KAuS3 [C2/c] by RPA@r2SCAN -> heat of formation -0.55 eV per atom
Ag2RbPS4 [I-42m] by hybrid DFT (HSE06) (remark: doubtful: it includes the strain energy of another functional's geometry) -> heat of formation -0.57 eV per atom